N replacing O near the interface of SiO2 on the polar Al0.25Ga0.75N surfaces, interface 2, Al0.25Ga0.75N (000-1) (N face)/amorphous SiO2, d = 2.5 Å into the SiO2, site bonded to 2 Si atoms / HISS (remark: one site in one model; includes a wider rearrangement of the stack; not converged with the cell's size; the same calculation in HSE06 missed its lab check) / defect transition level (+3/+2) above E_V of Al0.25Ga0.75N 0.48 eV / defect transition level (+2/+1) above E_V of Al0.25Ga0.75N 1.31 eV
H interstitial near Si3N4 on both polar faces of Al0.25Ga0.75N, Si3N4 on N-face Al0.25Ga0.75N(000-1), interface 2, 2.0 Å deep in the Al0.25Ga0.75N, 1 N neighbours for q = +1, 3 Al for q = -1 / r²SCAN (remark: one site in one model; one charge is only metastable; the same calculation in HSE06 missed its lab check) / defect transition level (+1/0) above E_V of Al0.25Ga0.75N 3.75 eV
substitutional N on the O site near the interface of Al2O3 on Al0.25Ga0.75N(0001), interface 1, Al0.25Ga0.75N (0001) (Ga face)/amorphous Al2O3, d = 2.8 Å into the Al2O3, site bonded to 4 Al atoms / TASK (remark: one site in one model; a metastable level in HSE06; includes a wider rearrangement of the stack; its depth differs with its charge; the same calculation in HSE06 missed its lab check) / defect transition level (+1/0) above E_V of Al0.25Ga0.75N 1.26 eV